Simulation summary

When the gas-phase abstraction Ni(Me-amd)2 + OH → Ni(CH3NC(CH3)NCH2)(Me-amd) + H2O (Me-amd: N,N'-dimethylacetamidinate) is calculated with ωB97X-D3(BJ) (remark: spin-contaminated), the Hirshfeld atomic charge of nickel in product 1 is 0.20 e.